DFT results

[HSE06 on r²SCAN geometries] amorphous InGaZnO4 (a-InGaZnO4), Zn atom (with a share of the trapped electrons; neighbours O at 1.97, 2.01 and 2.14 Å; nearest metal Ga at 2.49 Å; 1.62 Å from the defect) at an O vacancy holding one H (charge -1; as H on metal; the missing O was bonded to 2 Ga and 1 Zn; nearest metals Ga at 1.6 Å, Zn at 1.6 Å, Ga at 1.9 Å, Zn at 3.6 Å and Ga at 3.8 Å) (remark: such values missed their lab check; a learned potential made the glass; metals trap two of the electrons, and in HSE06 such forms are almost never as stable as charge +1; includes a lasting rearrangement of the glass): zinc-67 quadrupolar coupling C_Q = 25.8 MHz, quadrupolar asymmetry parameter ηQ = 0.65
[rev-vdW-DF2] bare Ru(0001), band of the in-plane vibration of H bonded to three Ru (the lower in wavenumber of 2 such; one mode per cell) at the reacting site before the step Me* + H* → CH4 (earlier: CH4 dissociates at a bond to H), 1.0 nm² cell (remark: such values missed their lab check in r2SCAN+rVV10): band position (harmonic approximation) = 709 cm⁻¹
[B2GP-PLYP-D3(BJ)//ωB97X-D3(BJ)] gas-phase dissociative ionization e⁻ + GaCl2(NMe3) → GaCl(NMe3) + Cl⁺ + 2 e⁻ (remark: not checked against measurements): thermochemical reaction threshold ΔE(0 K) = 15.55 eV
[RPBE//r²SCAN+rVV10] H-adsorbed Ni(111) (θ = 1.6 H/nm², initially adsorbate-free surface), removal of one surface atom as Ni(g), 0.62 nm² surface cell (remark: not checked against measurements; an upper bound; its electronic state is in doubt): energy required for removal at the least strongly held site found, any ligands being taken from the surface = 5.21 eV
[harmonic transition-state theory on RPBE//rev-vdW-DF2] CH3CH(CH3)CH3* → CH3C(CH3)CH3* + H* on Ru/Si-terminated RuSi(110) with the CsCl structure (remark: the reactant is unbound in this method, so this means little): log10 of the forward rate constant in s⁻¹ at 200 °C = -4.3, log10 of the forward rate constant in s⁻¹ at 300 °C = -1.4, log10 of the forward rate constant in s⁻¹ at 400 °C = 0.6
[r²SCAN + spin-orbit coupling] Al2NiLu (Cmcm), r²SCAN meta-GGA geometry, axes labelled b, c, a from longest to shortest: vF (Fermi-surface average) = 5.84 ×10⁵ m/s
[hybrid DFT (HSE06)] wz-GaN:Ca,Nb with 16.7% Ca and 8.33% Nb as percentages of all cation sites, σ = 0, monodomain, single SQS configuration, Ga36Ca8Nb4N48 (remark: not checked against measurements): piezoelectric constant e33 = 0.96 C/m2, piezoelectric constant e31 = -0.40 C/m2, piezoelectric constant e15 = -0.28 C/m2, effective thin-film piezoelectric coefficient e31,f = -0.79 C/m2
[HSE06 + one-dimensional multiphonon theory] monoclinic HfO2 (P2_1/c), interstitial titanium (Ti_i), total spin moment of 0 μB in the +2 charge state and 1 μB in the +1 charge state (remark: the spin is unsure; a lower electronic state was found; other routes probably dominate; depends on where the coupling is taken; such values missed their lab check badly, and real capture can be far faster): electron capture cross-section σn at 300 K via direct multiphonon emission, defect charge q = +2 before capture = 6e-19 cm², electron capture cross-section σn at 150 K via direct multiphonon emission, defect charge q = +2 before capture = 6.2e-19 cm², electron capture cross-section σn at 450 K via direct multiphonon emission, defect charge q = +2 before capture = 7.8e-19 cm², nonradiative electron capture coefficient at 300 K, direct multiphonon emission, for a center initially in charge state +2 = 5.7e-12 cm³/s, local Arrhenius activation energy of the electron-capture cross-section σn at about 300 K, trap charge +2 before capture = 0.01 eV
[hybrid DFT (HSE06)] β-Si3N4, germanium at the silicon position (Ge_Si), charge -1, spin 1/2, about Cs symmetry, nucleus: N with 2 Si at 1.65 to 1.69 Å and 1 Ge at 1.92 Å, 1.92 Å from the atom with the most spin, mean of 2 alike (remark: this charge is never the stable one): ¹⁴N principal hyperfine coupling constant (smallest in magnitude) = 85.9 MHz, intermediate-magnitude principal value of the ¹⁴N hyperfine tensor = 86.2 MHz, largest-magnitude principal value of the ¹⁴N hyperfine tensor = 107 MHz, core polarisation term of the ¹⁴N isotropic HFCC = -5.54 MHz
[PBE0-D3(BJ)] gas-phase reaction CHBr3 → CHBr2 + Br: BDE at 298 K = 241.3 kJ mol⁻¹, reaction entropy at 298 K and 1 bar = 149 J/(mol K)
[LC-ωPBE-D3(BJ)/SMD//B3LYP-D4 with no outer waters] aqueous conversion of [Ga(HCO3)(OH)(H2O)4]⁺ (octahedral, singlet, ligand bound by 1 O, protonated at O) to [Ga(HCO3)(OH)(H2O)3]⁺ (octahedral, singlet, ligand bound by 2 O, protonated at O), balanced by liquid water; ligand, in any protonation state: carbonate (remark: not checked against measurements): standard-state Gibbs free energy change (25 °C) = 5.1 kJ mol⁻¹
[r²SCAN ΔSCF on r²SCAN+rVV10 geometries] hydroxylated monoclinic ZrO2(-111) surface (4.5 bridging OH/nm²), F atom (in ClF; bonded to Cl) of reacted ClF3 (split into ClF (on O) and 2 × F (on Zr)), surface coverage 0.75 nm⁻² (remark: not checked against measurements; other products may be lower): F 1s binding energy shift relative to the average over inequivalent F atoms bonded to Cl in gas-phase ClF3 = -5.10 eV, initial-state part of the F 1s shift (relative to F bonded to Cl in gaseous ClF3, the mean over its unlike such atoms) = -3.03 eV, final-state (screening) part of the F 1s shift (relative to F bonded to Cl in gaseous ClF3, the mean over its unlike such atoms) = -2.07 eV
[harmonic transition-state theory on optB88-vdW//rev-vdW-DF2] the reaction Mo(NH2)Br* → Mo(NH2)* + Br* on Mo/N-terminated β-Mo2N(001) (remark: the same calculation in rev-vdW-DF2 missed its lab check on barriers; the program warned about an electronic state): log10 of the forward rate constant in s⁻¹ at 200 °C = 6.4, log10 of the forward rate constant in s⁻¹ at 300 °C = 7.5, log10 of the forward rate constant in s⁻¹ at 400 °C = 8.3
[DFT (r2SCAN)] gallium zinc oxide (amorphous, 1 Ga per 5 Zn), Zn atom (bonded to 4 O; 2.72 Å from the defect) at interstitial H (charge -1; as a hydroxyl; nearest metals Zn at 2.4 Å, Zn at 2.4 Å, Zn at 2.6 Å, Zn at 2.6 Å and Zn at 2.7 Å) (remark: not checked against measurements; a learned potential made the glass; metals trap two of the electrons, and in HSE06 such forms are almost never as stable as charge +1; includes a lasting rearrangement of the glass; without the cell's charged background, about 0.2 eV higher per unit of positive charge; with the core hole its sign may differ): initial-state ΔBE(Zn 1s) vs. the Zn mean in the defect-free film = 0.40 eV, initial-state ΔBE(Zn 1s) vs. the same atom without the defect = 0.28 eV
[HSE06 on r²SCAN geometries] indium gallium oxide (amorphous, 1 In per 2 Ga), Ga atom (bonded to 5 O at 1.84 to 2.10 Å), quenched sample no. 1, free of defects (remark: such values missed their lab check; a learned potential made the glass): ⁷¹Ga quadrupolar coupling constant C_Q = -14.3 MHz
[rev-vdW-DF2] Co(CH2CHCH)(CO)3(ads) on CoSi(100) with Co/Si termination: r_max(C–C), adsorbate-internal bonds = 1.48 Å, longest intra-adsorbate C-O bond length = 1.21 Å
[DFT (r2SCAN)] wurtzite AlN with Hf on 6.25% of the cation sites and compensating vacancies on 2.08% of the cation sites, (0001) film at -2% biaxial strain, one quasi-random Al44Hf3N48 cell (remark: not checked against measurements): stiffened longitudinal acoustic velocity along c = 10.05 km/s
[LAK ΔSCF on r²SCAN geometries] In-Ga-Zn oxide (amorphous, 5:1:6 metal atomic ratio), hydroxyl's O at an O vacancy holding two H (charge +2) (remark: a learned potential made the glass; without the cell's charged background, about 0.2 eV higher per unit of positive charge; some sites include a lasting rearrangement of the glass): average O 1s binding energy shift of 4 sites with respect to the O average in the defect-free film = 1.50 eV, O 1s BE shift vs. the defect-free film's O mean (lowest of 4 sites) = 1.00 eV, O 1s binding energy minus its mean over O atoms in the defect-free film, highest of 4 sites = 1.86 eV
[DFT (r2SCAN)] the Σ99 (557)[1-10] symmetric tilt grain boundary in fcc Rh (remark: this method missed its lab check): grain boundary energy per unit area = 1.218 J/m2, excess volume per unit area = 0.19 Å
[optB88-vdW//rev-vdW-DF2] splitting of surface-bound CCCC into 2 surface-bound C2 fragments on silicon-terminated CoSi2(111) (remark: not checked against measurements; the surface itself rearranges): ΔE of reaction with adsorbates at infinite separation = 0.20 eV
[RPBE//r²SCAN+rVV10] clean (101) surface of anatase TiO2 with 3.4 O nm⁻² exchanged for Br at a ratio of 2 Br per O, reaction O(surface) + Br2(g) → 2 Br(surface) + 1/2 O2(g), 1.16 nm² surface cell (remark: not checked against measurements): average reaction energy from zero to this coverage = 1.35 eV
[harmonic transition-state theory on rev-vdW-DF2] reaction cyclo[CH2CH2CH2CHCHCH]* → chd* + H* on Si-terminated Mo3Si(110), chd: 1,3-cyclohexadiene (remark: this method missed its lab check on barriers): log10 of the forward rate constant in s⁻¹ at 200 °C = 2.8, log10 of the forward rate constant in s⁻¹ at 300 °C = 4.6, log10 of the forward rate constant in s⁻¹ at 400 °C = 5.8, log10 of the reverse rate coefficient in s⁻¹ per surface site at 300 °C, for unit coverages of the reacting species = 7.9
[ωB97M-V//ωB97X-D3(BJ)] metathesis reaction MoO2Cl2 + Zn(C2H5)2 → MoO2(C2H5)Cl + Zn(C2H5)Cl in the gas phase (remark: not checked against measurements): reaction enthalpy ΔHr (298 K) = -57.4 kJ mol⁻¹, Gibbs free energy change for the reaction at 100 °C and 1 bar = -59.6 kJ mol⁻¹, Gibbs free energy change for the reaction at 200 °C and 1 bar = -60.2 kJ mol⁻¹, Gibbs free energy change for the reaction at 300 °C and 1 bar = -60.9 kJ mol⁻¹, Gibbs free energy change for the reaction at 400 °C and 1 bar = -61.5 kJ mol⁻¹
[scalar-relativistic MP2] isolated system of one neutral phosphorus atom and one neutral ruthenium atom, pair energy minus the sum of the isolated-atom energies, lowest state found (remark: not checked against measurements; far from CCSD(T), as second order isn't enough): interaction energy at a separation of 2 Å = -4.808 eV
[optB88-vdW//r²SCAN+rVV10] amorphous SiO2 with 4.1 OH/nm², reaction O-[C4H12NSi]* + Hf(MeCp)2Me2 → O-Hf(MeCp)2Me* + [C4H12NSi]Me (Hf(MeCp)2Me2 = dimethylbis(methylcyclopentadienyl)hafnium) at a full inhibitor layer of bis(dimethylamino)dimethylsilane (bound by SiMe2(NMe2)2 + H* → SiC4H12N* + C2H7N; 2.1 per nm²), 1.45 nm² supercell (remark: not checked against measurements; one patch of a glass that a learned potential made; the slab has a lower form): reaction energy before product desorption, relative to the separated reactants = -0.07 eV, reaction energy to the fully separated products, referenced to the separated reactants = -0.26 eV
[hybrid DFT (HSE06)] wz-AlN:Mg,Zr with 4.17% Mg and 4.17% Zr as percentages of all cation sites, σ = 0, monodomain, single SQS configuration, Al44Mg2Zr2N48 (remark: not checked against measurements): elastic modulus C11 = 379 GPa, elastic modulus C12 = 142 GPa, elastic modulus C13 = 115 GPa, elastic modulus C33 = 337 GPa, elastic modulus C44 = 115 GPa
[RPBE-D3//r²SCAN+rVV10] SiMe3Cl adsorbed on amorphous Al2O3 with 7.2 OH per nm², coverage 0.90 per nm², reacted: split into SiC3H9 (on O) and Cl (unbound), 1 Si-Cl bond opened (remark: not checked against measurements; one small patch, and a learned potential made the glass; the surface is metastable, as it has a lower form; other products may be lower): adsorption energy with surface reaction, referenced to the gas-phase molecule (exothermic negative) = -1.29 eV
[B3LYP-D4/C-PCM] the second transition state in the aqueous oxidation of the Si-Si bond of Si(SiH3)2F-SiH3 (a cluster model of silicon) by HO2⁻, 3 further explicit waters, etchant at 1 mol/L, multistep oxidation; at this point: Si-O forms and Si-O breaks: Si–Si distance to the leaving group = 2.354 Å, absolute value of the imaginary frequency = 45 cm⁻¹
[CCSD(T)//ωB97X-D3(BJ)] gas-phase dissociative electron attachment e⁻ + AlMe2(AsH3) → AlMe(AsH3) + CH3⁻ (remark: not checked against measurements): thermochemical reaction threshold ΔE(0 K) = 1.99 eV
[HSE06 on r²SCAN geometries] gallium zinc oxide (amorphous, 2 Ga per 1 Zn), Ga atom (neighbours O at 1.85, 1.87, 1.92 and 1.97 Å; nearest metal Ga at 2.92 Å; 2.21 Å from the defect) at an O vacancy (charge +1; the missing O was bonded to 3 Ga; nearest metals Ga at 1.6 Å, Ga at 1.9 Å, Ga at 2.2 Å, Zn at 3.4 Å and Ga at 3.5 Å) (remark: a learned potential made the glass; this form is never the stable one in HSE06): s contribution to the local spin moment in the PAW sphere = 0.001 electrons, p contribution to the atom's net spin in its projector augmented-wave (PAW) sphere = 0.008 electrons, d-projected spin population within the atomic PAW sphere = 0.005 electrons
[harmonic transition-state theory on r²SCAN+rVV10//rev-vdW-DF2] CHNH* → CNH* + H* on the N-terminated ε-TaN(10-11) surface (remark: the same calculation in rev-vdW-DF2 missed its lab check on barriers): log10 of the forward rate constant in s⁻¹ at 200 °C = -3.3, log10 of the forward rate constant in s⁻¹ at 300 °C = -0.3, log10 of the forward rate constant in s⁻¹ at 400 °C = 1.8, log10 of the reverse rate coefficient in s⁻¹ per surface site at 300 °C, for unit coverages of the reacting species = 1.1
[r²SCAN+rVV10] polar orthorhombic (Pca21) Hf0.5Zr0.5O2 with Ti on 6.25% of the cation sites, (111) film at +1% biaxial strain, one quasi-random Hf15Zr15Ti2O64 cell (remark: not checked against measurements): a = 5.275 Å, b-axis lattice parameter = 5.036 Å, unit-cell parameter c = 5.062 Å